Simulation summary

With rev-vdW-DF2, we obtain for a parallel-stacked PtSe2 (top)/GaSe (bottom) bilayer in the AbbA CaB configuration (sites lettered from the bottom, anions in capitals, strained to a common lattice) (remark: not checked against measurements) a valence-band maximum (VBM) vs. vacuum above the slab of -5.617 eV and a conduction-band minimum (CBM) measured from the upper-surface vacuum level of -4.553 eV.
Calculations on the second transition state in the aqueous cleavage of the Si-O bond of Si(OH)3-OAl(OH)2(H2O) (a cluster model of a silicate of Al) by HF2⁻ (3 further explicit waters, etchant at 1 mol/L, associative path; at this point: 3 H transfers) with ωB97M-V/SMD//B3LYP-D4 yield a Si-O Wiberg bond order (bond to the leaving group) of 0.56, an IAO partial charge of the central Si of 1.90 e and an intrinsic atomic orbital (IAO) charge of the departing oxygen of -1.05 e.
With harmonic transition-state theory on RPBE//rev-vdW-DF2, we obtain for the surface reaction Me-amd(ads) + H2O2(ads) → HMe-amd(ads) + OOH(ads) on Rh(111) (HMe-amd: N,N'-dimethylacetamidine, Me-amd: N,N'-dimethylacetamidinate) (remark: further bonds break past the saddle) a log10 of the forward reaction rate per site in s⁻¹ at unit coverages and 200 °C of 9.2, a log10 of the forward reaction rate per site in s⁻¹ at unit coverages and 300 °C of 9.7 and a log10 of the forward reaction rate per site in s⁻¹ at unit coverages and 400 °C of 10.1.
With r2SCAN ΔSCF on r2SCAN+rVV10 geometries, we obtain for a C atom (bonded to 3 H and Si, and to Ta of the surface) of intact adsorbed SiMe2(NMe2)2 on TaN(100) (cubic, clean, distorted) (coverage 0.65 per nm²) (remark: not checked against measurements; the thin slab distorts; the surface is metastable, as it has a lower form; partly dissociated, with a bond stretched by over 18%; the slab is probably too thin, so it may be 0.4 eV off) an E_B(C 1s) + Φ(adsorbate-free surface) − E_B(C 1s, C bonded to 3 H and Si in SiMe2(NMe2)2 gas) of -0.93 eV, an initial-state part of the C 1s shift (relative to C bonded to 3 H and Si in gaseous SiMe2(NMe2)2, after adding the adsorbate-free surface's work function) of 1.28 eV and a final-state (screening) part of the C 1s shift (relative to C bonded to 3 H and Si in gaseous SiMe2(NMe2)2, after adding the adsorbate-free surface's work function) of -2.21 eV.
With ωB97M-V//ωB97X-D3(BJ), we obtain for the gas-phase dissociation PH2(SH)⁺ → PH2⁺ + SH (remark: not checked against measurements) a reaction energy for dissociation at 0 K of 3.45 eV.
Calculations on the reaction O-[C5H13O2Si]* + MoF6 → O-MoF5* + [C5H13O2Si]F at a full inhibitor layer of trimethoxy(propyl)silane (bound by Si(nPr)(OMe)3 + H* → SiC5H13O2* + CH4O; 2.8 per nm²) on amorphous SiO2 surface bearing 4.1 OH groups per nm² (1.45 nm² cell) with HSE06-D3(BJ)//r2SCAN+rVV10 (remark: not checked against measurements; an unconfirmed saddle; one patch of a glass that a learned potential made; the slab has a lower form) yield a transition-state energy relative to the separated reactants of 1.35 eV and an E_TS − E_IS, with the adsorbed state as initial state (IS) of 1.62 eV.
Calculations on atomic P on the Al/Ir-terminated IrAl(110) surface (2.0 P atoms/nm², most stable site) with rev-vdW-DF2 yield a maximum atomic displacement d_max in the host of 0.12 Å and an E_strain(host) of 0.29 eV.
With transition-state theory on RPBE with r2SCAN+rVV10's prefactor, we obtain for Mo on Ta(110)-supported pseudomorphic bilayer Nb (one adatom) (remark: not checked against measurements; the added element's arrangement is assumed) a per-path rate constant for hopping in the lowest-barrier direction at 25 °C of 2.1e+06 s⁻¹, a per-path rate constant for hopping in the lowest-barrier direction at 100 °C of 3.3e+07 s⁻¹, a per-path rate constant for hopping in the lowest-barrier direction at 250 °C of 7.5e+08 s⁻¹ and a per-path rate constant for hopping in the lowest-barrier direction at 400 °C of 4.2e+09 s⁻¹.